PET-OMAD-S (machine-learned potential) gives In₂MgP₂ (P6₃/mmc) a wavenumber of the lowest-lying optical phonon at the Brillouin zone centre (negative if imaginary) of 33.77 cm-1.